First-principles data

transition-state theory on rev-vdW-DF2//r2SCAN+rVV10 predicts that the reaction N-H* + SiMe3(NMe2) → N-SiMe3* + HNMe2 (SiMe3(NMe2) = (dimethylamino)trimethylsilane) on aminated monoclinic HfO2(001), with 3.8 bridging NH2 and 3.8 bridging OH per nm² (1.06 nm² cell, gas at 10 Pa) (remark: this method missed its lab check on sticking probabilities; a lower path may exist; the slab has a lower form) has a log10(net TOF / s⁻¹) at 150 °C, without competing reactions of -14.2, a log10(net TOF / s⁻¹) at 250 °C, without competing reactions of -11.9, a log10(net TOF / s⁻¹) at 350 °C, without competing reactions of -10.4 and a log10(net TOF / s⁻¹) at 450 °C, without competing reactions of -9.3.
DD-PBE0 on HSE06 geometries predicts that N_O-C_Al in corundum (alumina) (charge -1, spin 1/2, about C1 symmetry, nucleus: O with 1 C at 1.44 Å and 3 Al at 1.95 to 2.12 Å, 1.44 Å from the atom with the most spin) (remark: this charge is never the stable one) has a ¹⁷O hyperfine coupling (Axx + Ayy + Azz)/3 of -15.5 MHz, an anisotropic part b of the ¹⁷O hyperfine interaction (A∥ = a_iso + 2b) of -10.4 MHz, a nuclear quadrupole coupling constant of ¹⁷O of -8.66 MHz and a net unpaired spin inside the atomic Voronoi polyhedron of 0.051 electrons.
ωB97M-V//ωB97X-D3(BJ) gives the electron-induced dipolar dissociation of gaseous TeH(SiH3) into H⁻ and Te(SiH3)⁺ (remark: not checked against measurements) a minimum energy thermochemically required for the reaction at 0 K of 10.45 eV.
ωB97X-D3(BJ) predicts that the transition state for Si(OCH3)3(CH2CH2CH3) + cyclo[CH2SiH2CH2SiH2] → Si(OCH3)2(CH2CH2CH3)(CH2SiH2CH2SiH2OCH3) in the gas phase (singlet path; second reactant: a molecular model of a carbosilane ring of two Si; surface modeled: a low-k organosilicate) has a breaking silicon–oxygen bond distance of 1.79 Å, a Mayer bond order of the scissile silicon–oxygen bond of 0.70, a breaking silicon–carbon bond distance of 2.27 Å, a Mayer bond order of the scissile silicon–carbon bond of 0.52, a r_Si–C (forming bond) of 2.40 Å and a MBO(Si···C) for the bond being formed of 0.42.